First-principles data

Crystal & Space group & Case & Functional & Calculated minimum direct energy gap [eV] \\
\hline
ordered ScAl0.5Ga0.5O3 & R3 & (0001) plane strained biaxially by -1.2% & GLLB-SC & 8.022 \\
Ba2LaAg5S6 & C2/m & (001) plane strained biaxially by +1.2% & HSE06@PBE & 2.633 \\